Calculated properties

According to r2SCAN+D3(BJ), a Ru-for-In substitution (Ru_{In}) in roquesite (CuInS2) (1 out of 8) has an energy of substitution of 2.13 eV.